{"formula": "PdNb2S3Se3", "sg": "Cm", "xc": "r²SCAN+D3(BJ)", "mean interlayer distance [angstrom]": 5.987}